Computed values

NbRu2Li in Fm-3m by DFT-r2SCAN => bulk modulus 193 GPa
Pd12Ag3Sn in P4/mmm by MACE-MPA-0 (machine-learned potential) => bulk modulus 129 GPa